DFT results

Mn3Pt in Pm-3m, No. 221
functional: rMS-RPBEl
remark: not the ground state
magnetic moment: 0.82 μB per atom

CoCu5 in Cmmm, at 5 GPa
functional: DFT (PBEsol)
longitudinal speed of sound in a polycrystal: 5.512 km/s
transverse speed of sound in a polycrystal: 2.688 km/s
elastic Debye temperature: 405.9 K

TaMoNiAl in F-43m, No. 216, [001] axis strained uniaxially by +0.75%
functional: SevenNet-0 (machine-learned potential)
energy relative to the unstrained cell: 0.127 meV/atom
uniaxial stress, positive in tension: 0.356 GPa

Nb8CuNi3Pt12 in R-3m, No. 166
functional: PET-OMat-S (machine-learned potential)
formation energy: -0.33 eV per atom

CuZrN2 in P3m1
functional: DFT (PBEsol)
volume: 11.7 Å³ per atom

KCaSbBr2Cl4 in C2
functional: hybrid DFT (HSE06)
formation energy: -1.67 eV per atom

Mo3CAs in Cmcm, No. 63, +1.5% (001) biaxial strain, out-of-plane dimension fixed
functional: DFT-LDA
calculated band gap: 0.00 eV

SrCo3B in Imma, No. 74
functional: GAM
magnetic moment: 0.78 μB per atom

Hf2MnSe4 in C2/m, No. 12, fixed Hf2MnS4 cell
functional: DFT (r2SCAN)
density of states within about 0.2 eV of the Fermi level: 0.297 states/eV per atom
spin polarisation near the Fermi level: 6.03 %
largest spin moment on one atom: 3.908 μB

ScNbO4 in P-4m2, on the lattice of YNbO4
functional: DFT (r2SCAN)
remark: doubtful
electron effective mass: 0.68 electron masses

Li2HPS4 in P1
functional: r²SCANh
calculated band gap: 3.58 eV

Mg2Cd3S4Se in Imm2, No. 44
functional: DFT (r2SCAN)
electron effective mass: 0.21 electron masses

Na5CuO2Te in P4/mmm, No. 123, +3.6% shear, axes [100] and [001]
functional: DD-r²SCANH
calculated band gap: 3.66 eV

vacancy-ordered double perovskite Rb2PtCl6
functional: GW (G0W0@HSE06)
calculated smallest direct gap: 4.805 eV

Pd4In3Sn3 in P2/c
functional: DFT (PBEsol)
density of states within about 0.4 eV of the Fermi level: 0.376 states/eV per atom

CuZnGaSe3 in Cc, No. 9
functional: PET-OMat-S (machine-learned potential)
shear modulus (Hill average): 27.15 GPa
Young's modulus (Hill average): 70.45 GPa
highest zone-centre vibration of the computed cell: 244.9 cm⁻¹
energy relative to the Cm order with 71% unlike pairs: -0.031 meV/atom
Poisson's ratio (Hill average): 0.298
longitudinal speed of sound in a polycrystal: 4.238 km/s

Fe2PdAlC in P4/mmm
functional: DFT-LDA
remark: doubtful
bulk modulus: 223 GPa

CsH5P2O8 in P-1, No. 2, +3% (100) biaxial strain, out-of-plane dimension fixed
functional: DFT (r2SCAN)
mean distance to the nearest neighbour: 1.330 Å
shortest distance from H to its first shell of neighbours: 0.971 Å
longest distance from H to its first shell of neighbours: 1.050 Å

NiCu5 in P-3m1, No. 164
functional: DFT (r2SCAN)
magnetic moment: 0.06 μB per atom

CoCu4In in F-43m, No. 216
functional: DFT-LDA
magnetic moment: 0.15 μB per atom

As2S2Te in I4/mmm
functional: DFT-LDA
density of states within about 0.2 eV of the Fermi level: 0.338 states/eV per atom

Sc4Sb3Se in Cmmm, No. 65, (001) biaxial strain, ε = +1%
functional: LAK
density of states within about 0.2 eV of the Fermi level: 0.297 states/eV per atom

TiVF6 in I4/mmm
functional: rSCAN
largest spin moment on one atom: 2.383 μB

Mg2ZrPbO6 in R3, No. 146
functional: MACE-MPA-0+D3(BJ) (machine-learned potential)
volume: 12.0 Å³ per atom